[MVS] Rh2RuAl4 (R3m) (remark: doubtful: the average over energy may be far from the value at the Fermi level itself, and can even change the other way): density of electronic states g(E) within roughly 0.2 eV on either side of the Fermi level = 0.578 states/eV per atom
[DFT (r2SCAN)] PrFeSiGe (Amm2), -3% uniaxial strain along [001], other dimensions held (remark: doubtful): density of electronic states g(E) within roughly 0.2 eV on either side of the Fermi level = 0.711 states/eV per atom, near-EF spin polarization = 29.90 %, largest single-site spin moment (m_max) = 1.936 μ_B
[rSCAN] Ni2AuIn (P4/mmm): density of electronic states g(E) within roughly 0.2 eV on either side of the Fermi level = 0.294 states/eV per atom, average Fermi velocity = 4.234 10⁵ m/s
[AM05+SOC] Pt3Ni4Cu (I4/mmm), at 5 GPa: density of electronic states g(E) within roughly 0.2 eV on either side of the Fermi level = 1.576 states/eV per atom, largest single-site spin moment (m_max) = 0.421 μ_B, maximum magnitude of the site-projected orbital moment = 0.068 μ_B
[DFT-LDA] LuPt2Ni (P4/mmm): density of electronic states g(E) within roughly 0.2 eV on either side of the Fermi level = 0.865 states/eV per atom, average Fermi velocity = 2.939 10⁵ m/s, near-EF spin polarization = -17.16 %, largest single-site spin moment (m_max) = 0.206 μ_B
[rSCAN] La3Ni4Ga2 (C2/m), +1.6% biaxial strain in the (100) plane: density of electronic states g(E) within roughly 0.2 eV on either side of the Fermi level = 0.743 states/eV per atom
[GAM] ordered AuCd0.5Zn0.5 (P4/mmm): density of electronic states g(E) within roughly 0.2 eV on either side of the Fermi level = 0.254 states/eV per atom, average Fermi velocity = 11.89 10⁵ m/s
[BEEF-vdW] Mn5In (Cmmm), +2% uniaxial strain along [010]: density of electronic states g(E) within roughly 0.2 eV on either side of the Fermi level = 0.981 states/eV per atom, near-EF spin polarization = -0.97 %, largest single-site spin moment (m_max) = 3.117 μ_B
[DFT (r2SCAN)] Co3GeTe4 (I-42m): density of electronic states g(E) within roughly 0.2 eV on either side of the Fermi level = 0.545 states/eV per atom, near-EF spin polarization = -88.36 %, largest single-site spin moment (m_max) = 2.152 μ_B
[HSEsol] ScIr2Cd (Fm-3m), on the lattice of ScIr2In: density of electronic states g(E) within roughly 0.2 eV on either side of the Fermi level = 0.360 states/eV per atom, average Fermi velocity = 8.712 10⁵ m/s
[DFT-LDA] Y4BiS3 (I4/mmm): density of electronic states g(E) within roughly 0.2 eV on either side of the Fermi level = 0.399 states/eV per atom
[DFT (PBEsol)] Dy2S2Te (I4/mmm), on the lattice of Ce2S2Te: density of electronic states g(E) within roughly 0.2 eV on either side of the Fermi level = 3.059 states/eV per atom, near-EF spin polarization = -90.69 %, largest single-site spin moment (m_max) = 4.710 μ_B